According to r2SCAN+rVV10, SrGe2Br6 (space group P21/c) has a ⟨V_Bader⟩(Sr) of 19.7 Å3, a ⟨V_Bader⟩(Ge) of 19.7 Å3 and a ⟨V_Bader⟩(Br) of 39.5 Å3. At the r2SCAN+rVV10 level, C32H22F10N2O6 (space group P-1) shows a hole effective mass along a direction 26° from [111] of 4.2 m₀, a hole effective mass along a direction 17° from [1−1−1] of 6.2 m₀ and a hole effective mass along a direction 26° from [1−11] of 32 m₀.